Simulation summary

Ba2OSe (#129) by DFT-PBEsol -> volume 29.0 Å³ per atom
Rb2CdGeSe4 (I-4), I-4 order with 33% unlike pairs by DFT-PBEsol (remark: doubtful: it relaxed to a cell whose proportions differ from the given one's by over 8%) -> energy of formation -0.67 eV per atom
WAu5 (#189) by DFT-PBEsol -> lattice constant a 4.924 Å, lattice constant c 4.755 Å, density 19.44 g/cm³, mean distance to the nearest neighbour 2.788 Å
Nb11Mo (#71), in the unit cell of V11Mo by hybrid DFT (HSE06) (remark: doubtful: it relaxed to a cell whose proportions differ from the given one's by over 8%) -> theoretical band gap 0.00 eV
TlAu2BiCl6 (#148) by DFT-PBEsol (remark: doubtful: it relaxed to a cell whose proportions differ from the given one's by over 8%) -> volume 30.3 Å³ per atom
Ca2CuAgNiO2S2 (#119) by DFT (r2SCAN) -> net moment 0.15 μB per atom
CaYPTe (#160), in the unit cell of CaLaPTe by HSE06+SOC -> theoretical smallest direct gap 2.329 eV
SrPd2B2 (#70) by DFT (r2SCAN) -> density 6.673 g/cm³, mean distance to the nearest neighbour 2.304 Å, lattice constant a 6.277 Å, lattice constant b 10.03 Å, lattice constant c 10.19 Å, mean distance from the Pd site to its 4 nearest neighbours 2.155 Å
CdHgSSe (P3m1) by DFT (r2SCAN) -> lowest optical phonon at the zone centre (negative if imaginary) 24.65 cm⁻¹
elpasolite Cs2KAlF6 by DFT (r2SCAN) -> density 4.257 g/cm³, mean distance to the nearest neighbour 2.170 Å, lattice constant a 8.861 Å, mean distance from the Al site to its 6 nearest neighbours 1.826 Å
Y4BSeS2 (#65) by BLYP -> theoretical band gap 0.00 eV
MgTiHgGa (#47) by HSE12 -> theoretical band gap 0.00 eV
BaCuSeF (#129), in the unit cell of SrCuSeF by hybrid DFT (HSE06) -> mean electron mass 0.42 electron masses
C28H16S2 (#14) by rVV10 -> theoretical smallest direct gap 2.019 eV
Ir7Ni (#225) by PET-OMat-S (machine-learned potential) -> volume 14.2 Å³ per atom
Fe2PdCo6 (#12) by DFT-PBEsol -> theoretical band gap 0.00 eV